DFT results

(101) surface of α-cristobalite SiO<sub>2</sub> with 4.9 Q³ silanols/nm², band of the bend of OH bonded to Si (mixed with the Si-O stretch of OH bonded to Si; motion of the slab's own bonds; the higher in wavenumber of 2 such; 2 modes per cell) at the reacting site before the step O-SiMe3* + MoO2Cl2 → O-MoO2Cl* + SiMe3Cl (earlier: SiMe3(NMe2) binds at O-H and loses NMe2 as HNMe2), cell area 1.6 nm² | PBEsol (remark: not checked against measurements; rough, from few k-points) | IR intensity per cell summed over both in-plane directions: 230 km/mol